Simulation summary

OFR2 predicts that Ti2Se3 (R-3c, rhombohedral) (under biaxial strain of +0.5% in the (0001) plane) has a near-Fermi-level density of states (DOS, window half-width ≈ 0.2 eV) of 0.708 states/eV per atom, an E(ε) − E(0) of 0.221 meV atom⁻¹ and an average of the two in-plane principal stresses (tension taken as positive) of 0.564 GPa.
PET-OMat-S (machine-learned potential) predicts that ordered Hf0.75Zr0.25C (I4/mmm, tetragonal) has a cell volume per atom of 13 Å³/atom.
PET-OMat-S (machine-learned potential) predicts that VWRhPt (Pmmm) (remark: without LO-TO splitting) has a highest phonon wavenumber at q = 0 (without LO–TO splitting) of 228 cm^-1.
HISS+SOC gives PdB4 (R-3m, rhombohedral) a cell volume per atom of 8 Å³/atom.
Stillinger-Weber (force field) gives Hg3SSe2 (P3m1, trigonal) a cell volume per atom of 27 Å³/atom.
PET-OMAD-S (machine-learned potential) gives Ca2AuMg (P4/mmm, tetragonal) a formation energy from the elements of -0.4 eV/atom.
SCAN predicts that CaPtCN (P4/nmm, tetragonal) has a formation energy from the elements of -0.5 eV/atom.
HSE06 gives Cs3TlF4 (R3m) (+2% biaxial strain in the (0001) plane) an out-of-plane strain ε_⊥ for the (0001) orientation of -2.026 %.
PBEsol gives Cd2Ge2AsP3 (C2, monoclinic) (uniaxial strain ∥ [100]: -1%) an E(ε) − E(0) of 0.536 meV atom⁻¹ and a uniaxial stress (tension positive) of -0.748 GPa.
PBEsol gives Au3BiS4 (I-42m, tetragonal) a near-Fermi-level density of states (DOS, window half-width ≈ 0.2 eV) of 0.608 states/eV per atom, a Hill shear modulus of 9.12 GPa, a modulus of elasticity (Hill average) of 26.32 GPa, an elastic stiffness constant C11 of 83.98 GPa, an elastic stiffness constant C12 of 76.05 GPa and an elastic stiffness constant C13 of 73.27 GPa.
HSE06 predicts that LaAuN (P4/nmm, tetragonal) has a computed band gap of 0.0 eV.
r²SCAN predicts that PdTe5 (P2/m) has a lowest zone-center optical phonon frequency (negative if imaginary) of 50.60 cm^-1.